{"formula": "orthorhombic LaMg2Pd", "sg": "Cmcm", "xc": "DFT-r2SCAN", "resistivity at 300 K [μΩ cm]": 42}
{"formula": "monoclinic Sr2CaSnSe4", "sg": "P2/m", "xc": "r2SCAN and r2SCAN+rVV10", "static dielectric constant": 22}